According to r²SCAN+rVV10, a gain peak (mostly the antisymmetric C-H stretch of CH3 bonded to N) in the infrared difference spectrum (after less before, reacting groups only, field normal to the surface, 20 cm-1 line width) of the step Hf(NEtMe)4 → Hf(NEtMe)3* + NEtMe* on bare α-quartz SiO2(0001), closed by siloxane bridges (1.4 nm² cell) (remark: not checked against measurements; the product may have lower forms) has an infrared intensity gained (per cell, as that of one line of the same height) of 54 km/mol. At the HSE06 on r²SCAN geometries level, InP (space group F-43m) doped with Ge to 1.2×10²¹ cm⁻³ (6.25% substitution of P) (periodic array of neutral dopants, at the undoped r2SCAN+rVV10 lattice, no spin-orbit coupling) (remark: not checked against measurements) shows a number of free holes per dopant of 1 and a calculated band gap of the undoped host of 1.393 eV. At the rev-vdW-DF2 level, Ti(N(CH3)2)4 adsorbed on Si-terminated TiSi(210) (axes b < c < a) (remark: this method missed its lab check on binding energies; some starts fell apart, so it may be short-lived) shows a harmonic free energy of adsorption at 10 Pa (200 °C) of -0.07 eV, a harmonic free energy of adsorption at 10 Pa (300 °C) of 0.29 eV and a harmonic free energy of adsorption at 10 Pa (400 °C) of 0.65 eV. At the transition-state theory on HSE06-D3(BJ)//r²SCAN+rVV10 level, the reaction Al(CH3)3(g) → Al(CH3)2* + CH3* (dissociative adsorption; Al(CH3)2 goes to the As atom and CH3 to the In atom) at two bonded surface atoms (bare In and bare As) on clean InAs (110) (1.57 nm² cell) (remark: r2SCAN+rVV10 missed its lab check on barriers) shows a log10 of the rate of crossing the barrier in s⁻¹ (from the gas at 1 Torr, per free site, 700 °C) of 4.2, a log10 of the rate constant of crossing the barrier in s⁻¹ (from the adsorbed state, 400 °C) of 9.0, a log10 of the rate constant of crossing the barrier in s⁻¹ (from the adsorbed state, 550 °C) of 9.7 and a log10 of the rate constant of crossing the barrier in s⁻¹ (from the adsorbed state, 700 °C) of 10.2. According to PBE0-D3(BJ)/SMD//B3LYP-D4, the conversion of H2O2 and SiH(OH)2(SiH3) to H2O and Si(OH)3(SiH3) in an aqueous medium (undissociated molecules at 1 mol/L in pure water, no explicit solvent) (remark: checked against only a few measurements) has a Gibbs energy of reaction at 25 °C of -442.6 kJ/mol. At the r2SCAN meta-GGA level, a Ga atom (bonded to 4 O; 3.61 Å from the defect) at an O vacancy holding one H (charge +1; as H on metal; the missing O was bonded to 3 Ga; nearest metals Ga at 1.8 Å, Ga at 1.9 Å, Ga at 2.4 Å, Ga at 3.3 Å and Ga at 3.6 Å) in amorphous Ga2O3 (a-Ga2O3) (remark: not checked against measurements; a learned potential made the glass; without the cell's charged background, about 0.2 eV higher per unit of positive charge; with the core hole its sign may differ) shows an initial-state Ga 1s binding-energy shift (relative to its element's mean in the defect-free film) of -0.33 eV and an initial-state Ga 1s binding-energy shift (relative to the same atom without the defect) of 0.34 eV. At the optB88-vdW//rev-vdW-DF2 level, RhB [P63/mmc] (remark: not checked against measurements) shows a harmonic enthalpy of formation at 298 K of -0.358 eV/atom. According to r²SCAN+rVV10, the reaction O-H* + Hf(OtBu)4 → O-Hf(OtBu)3* + tBuOH (Hf(OtBu)4 = tetrakis(tert-butoxo)hafnium) at a full inhibitor layer of (dimethylamino)trimethylsilane (bound by SiMe3(NMe2) + H* → SiC3H9* + C2H7N; 2.5 per nm²) on amorphous HfO2 with 6.7 OH per nm² (1.19 nm² cell) (remark: a surface atom is drawn up, over an unknown barrier; one patch of a glass that a learned potential made) has a reacting H-O distance at the transition state (shorter of two) of 1.20 Å, a reacting H-O distance at the transition state (longer of two) of 1.23 Å, a reacting Hf-O distance at the transition state (shorter of two) of 2.17 Å and a reacting Hf-O distance at the transition state (longer of two) of 2.18 Å.